Task: estimate the r2SCAN+rVV10 with HSE06 band edges result for a K interstitial in hexagonal CdSe (with Δμ_K = 0 eV relative to the elemental phase) (remark: a lower state may be missing; not checked against measurements).
Answer: formation energy E_f of the defect with charge +1 for a Fermi level at the top of the valence band -2.00 eV and defect formation energy E^f for a mid-gap Fermi level -1.20 eV